Computed values

GGA-PBE run on WHfO4 [Cmmm] finished: longest W bond length in the first coordination shell = 2.071 angstrom
GGA-PBE run on VW [Cmmm], -1.5% biaxial strain in the (001) plane finished: longest W bond length in the first coordination shell = 2.671 angstrom, lattice strain perpendicular to the (001) planes = 1.709 %
rVV10 run on Re3WO12 [Pmm2, orthorhombic], ε_[100] = +1.6%, uniaxial finished: longest W bond length in the first coordination shell = 1.998 angstrom, average transverse strain = -0.710 %
GGA-PBEsol run on Na6SiWO8 [P2], -0.5% biaxial strain in the (100) plane finished: longest W bond length in the first coordination shell = 1.878 angstrom, lattice strain perpendicular to the (100) planes = 0.258 %